{"formula": "H3F2", "sg": "P1", "case": "at 3 GPa", "xc": "TASK", "calculated energy band gap [eV]": 12.49}
{"formula": "trigonal F2O6P2Te", "sg": "P-3, No. 147", "case": "ε_biax = +1% in the (0001) plane, all other strains zero", "xc": "HSE06+D3", "mean distance to the closest neighbouring atom [Å]": 1.574, "distance from tellurium to the closest atom in its first coordination shell [Å]": 2.136, "longest center-to-vertex distance in the Te coordination polyhedron [Å]": 2.136}